First-principles data

## Pt3Hf–amorphous HfO2 interface
r2SCAN with HSE06 band edges results
remark: a learned potential made the glass; doubtful
ΦBp: 3.36 eV

## P6_3/mmc C(0001)/Pnma GeS(100) interface
r2SCAN+rVV10 results
shortest interatomic distance across the interface: 3.39 Å
interface dipole (ID): -0.316 eV

## F-43m AlSb(111)A covered by P6_3/mmc Al5C3N(0001), lattice match 2
r2SCAN+rVV10 with HSE06 band edges results
VBM of the film relative to the substrate: -1.41 eV
CBM of the film relative to the substrate: -0.660 eV

## I4/mmm NbGa3(112) on Fm-3m Cu(100), fit 4
r2SCAN+rVV10 results
work of interfacial separation: 3.02 J m-2
shortest interatomic distance across the interface: 2.37 Å
ΔΦ (film relative to the substrate): -0.172 eV

## P6_3/mmc AuSn(10-10)/I4mm BaSrTi2O6(110) [perovskite (100)] interface
r2SCAN+rVV10 results
remark: this method failed a lab check: work of separation
work of interfacial separation: 0.723 J m-2

## monolayer Bi2Se3 on Pd(111)
r2SCAN+rVV10 results
remark: the sheet didn't stay whole
ideal work of separation (unrelaxed): 1.82 J m-2
vertical distance between the monolayer and the surface: 2.23 Å
work function Φ of the contact: 5.33 eV
vacuum level change (sheet-covered minus bare surface): -0.293 eV

## P-6m2 MoP(10-10) deposited on Pn-3m Ag2O(100), lattice match 3
r2SCAN+rVV10 with HSE06 band edges results
remark: this method failed a lab check: a barrier's change between two metals on one substrate
ΦBn: 0.166 eV
ΦBp: 0.864 eV

## BiAsO4 (P21/c)
r²SCAN results
magnetic moment per atom: 0.00 μ_B/atom

## Fm-3m TbTe(100)/R3m BaTiO3(11-20) interface
r2SCAN+rVV10 results
shortest interatomic distance across the interface: 2.10 Å
interface dipole (ID): -0.239 eV

## P2_1/c Ba2Bi2O5(10-1) covered by Pnma SnS(100)
r2SCAN+rVV10 with HSE06 band edges results
VBM of the film relative to the substrate: 1.80 eV
CBM of the film relative to the substrate: 0.295 eV

## SnMgP2 (I-42d, No. 122)
an estimate of the branch point (r2SCAN) results
branch-point energy EBP above the valence-band edge: 0.70 eV

## R-3m KHoS2(10-11)/Fd-3m Si(100) interface
r2SCAN+rVV10 results
work of interfacial separation: 1.05 J m-2
shortest interatomic distance across the interface: 2.21 Å
interface dipole (ID): -2.15 eV

## F-43m AlP(100) on P63mc InN(10-10)
r2SCAN+rVV10 results
work of interfacial separation: 2.23 J m-2
shortest interatomic distance across the interface: 1.82 Å
interface dipole (ID): 0.678 eV

## ZrSi2-type hafnium digermanide
r²SCAN results
shear modulus: 75 GPa
tensile modulus: 187 GPa

## P4/mmm CoPt(100) on P42/nmc HfO2(100)
r2SCAN+rVV10 with HSE06 band edges results
remark: this method failed a lab check: a barrier's change between two metals on one substrate
ΦBn: 2.41 eV
ΦBp: 3.89 eV

## CoFe3B4 (Pm, No. 6)
r²SCAN results
enthalpy of formation: -0.24 eV/atom

## Fm-3m SrF2(111) on C2/c SrAl4O7(100)
r2SCAN+rVV10 with HSE06 band edges results
VBM of the film relative to the substrate: -2.97 eV
CBM of the film relative to the substrate: 0.508 eV

## Fm-3m Au(111) deposited on P4/nmm NaMgAs(001), lattice match 2
r2SCAN+rVV10 with HSE06 band edges results
remark: this method failed a lab check: a barrier's change between two metals on one substrate
ΦBn: 1.13 eV
ΦBp: 0.625 eV

## I4/mmm Gd2BiO2(101)/I4_1/a CaMoO4(001) interface
r2SCAN+rVV10 results
remark: this method failed a lab check: work of separation
work of interfacial separation: 0.975 J m-2

## C2/c Bi2Se3O10(100) on P-421m BaS3(100)
r2SCAN+rVV10 results
work of interfacial separation: 0.407 J m-2
shortest interatomic distance across the interface: 2.39 Å
interface dipole (ID): 0.839 eV

## Fm-3m PbTe(110)/F-43m CdTe(110) interface, lattice match 2
r2SCAN+rVV10 results
work of interfacial separation: 0.685 J m-2
shortest interatomic distance across the interface: 2.86 Å
interface dipole (ID): -0.378 eV

## F-43m ZnS(100) on Fm-3m CaO(100)
r2SCAN+rVV10 with HSE06 band edges results
VBM of the film relative to the substrate: 1.17 eV
CBM of the film relative to the substrate: -0.734 eV

## Nb2CP MAX phase (10-10) surface
r²SCAN results
surface energy σ: 1.91 J m-2

## Fm-3m AgBr(100)/F-43m GaAs(100) interface
r2SCAN+rVV10 results
work of interfacial separation: 0.792 J m-2
shortest interatomic distance across the interface: 2.65 Å
interface dipole (ID): -0.591 eV

## P4_132 Mo3Al2C(100)/P-4m2 HgCdTe2(001) [zincblende (100)] interface
r2SCAN+rVV10 results
shortest interatomic distance across the interface: 2.49 Å
interface dipole (ID): -0.191 eV

## Pbcn W2C(010) on P-1 Ca2V2O7(100)
r2SCAN+rVV10 results
remark: this method failed a lab check: work of separation
work of interfacial separation: 2.76 J m-2

## P3_221 SiO2(10-10) covered by I4/mmm Ba4Sb2O(101)
r2SCAN+rVV10 with HSE06 band edges results
VBM of the film relative to the substrate: 4.83 eV
CBM of the film relative to the substrate: -2.07 eV

## P6_3/mmc Zr(10-10)/P6/mmm CoSn(10-10) interface
r2SCAN+rVV10 results
work of interfacial separation: 3.75 J m-2
shortest interatomic distance across the interface: 2.54 Å
ΔΦ (film relative to the substrate): -0.478 eV

## I-42m Cu2ZnGeS4(110) on P-43m Cu3NbS4(110), fit 3
r2SCAN+rVV10 with HSE06 band edges results
VBM of the film relative to the substrate: 0.653 eV
CBM of the film relative to the substrate: -0.264 eV

## Ti2C (dititanium carbide) (Pnma, No. 62), partner: GaN(10-10), face: (1 0 0)
r²SCAN results
work of adhesion to GaN(10−10) (r2SCAN): 2.88 J m-2

## I-42d AgGaS2(101) on Pc Ag2ZnSiS4(010)
r2SCAN+rVV10 with HSE06 band edges results
VBM of the film relative to the substrate: 0.374 eV
CBM of the film relative to the substrate: -0.335 eV

## I-42m Cu2CdSnTe4(103) on Fm-3m CrN(100)
r2SCAN+rVV10 results
work of interfacial separation: 0.741 J m-2
shortest interatomic distance across the interface: 2.69 Å
interface dipole (ID): 0.830 eV